crystal & case & method & remark & result \\
\hline
dried non-crystalline SiO₂ with strained, surface-exposed Si and free OH at an areal density of 1.4 nm⁻² & C atom (in C3H6O; bonded to 3 H and C; 0.2 Å above the adsorbate-free surface's top heavy atom) of reacted acetone (inserted into a surface Si-O bond), coverage 0.69 per nm² & r²SCAN on r²SCAN+rVV10 geometries & one small patch, and a learned potential made the glass; the surface is metastable, as it has a lower form; other products may be lower & ground-state Bader charge of C -0.03 e; net Bader charge of the core-ionized carbon atom, core-hole charge included -1.13 e; Bader electrons gained by the adsorbate upon core-hole creation (overestimates the charge transfer) 0.16 \\
reaction intermediate of WOCl₄ + BH₃ → WH(O)Cl₃ + BH₂Cl (ligand exchange, gas phase) & singlet, with both the old and the new bonds & r²SCAN-D4//ωB97X-D3(BJ) & not checked against measurements & H(298 K) − ΣH(free reactants, 298 K) -64.6 kJ/mol \\
Si-I & vacancy (VSi), charge +1, spin 1/2, about D2d symmetry, nucleus: Si with 4 Si at 2.35 to 2.41 Å, 3.95 Å from the atom with the most spin, mean of 4 alike & PBEsol on HSE06 geometries & the ground state is unsure; may not be the lowest state of this charge; not fully relaxed; not the lowest state that a search found & net spin within the atom's Voronoi cell 0.006 electrons \\
gas-phase dissociative ionization e⁻ + TiCl4(NMe3) → TiCl3(NMe3)⁺ + Cl + 2 e⁻ & - & r²SCAN-D4//ωB97X-D3(BJ) & not checked against measurements & Eth (thermochemical, 0 K) 10.02 eV \\
reaction MoH2(Cp)* → MoH(Cp)* + H* on Si-terminated tetragonal MoSi2(112) & - & rev-vdW-DF2 & this method puts whole depositions too far uphill & reaction energy for separately adsorbed reactants and products -0.96 eV \\
the gas-phase dissociative ionization e⁻ + InH(NH3) → In(NH3) + H⁺ + 2 e⁻ & - & CCSD(T)//ωB97X-D3(BJ) & not checked against measurements & Eth (thermochemical, 0 K) 16.17 eV \\
one Cd atom on freestanding graphene containing a 55-77 Stone-Wales defect & where it lands & r²SCAN+rVV10 & this method missed its lab check; the atom heals the defect & perpendicular distance from the mid-plane of the sheet 3.25 angstrom \\
a-InGaZnO (In:Ga:Zn = 2:1:2) with one O atom replaced by Cl & at an O site originally bonded to Zn at 1.88 Å, Ga at 2.07 Å, In at 2.16 Å, In at 2.34 Å & HISS & a learned potential made the glass; not checked against measurements; one site in one model & (+1/-1) charge transition level below the CBM -0.25 eV \\